{"compound": "Li3O4U", "space_group": "#139", "system": "+3% uniaxial strain along [100]", "method": "GGA-PBEsol", "magnetic moment [μB per atom]": 0.12}
{"compound": "half-Heusler AuBiCa", "method": "rev-vdW-DF2", "N(E) within ~0.2 eV of EF [states/eV per atom]": 0.128}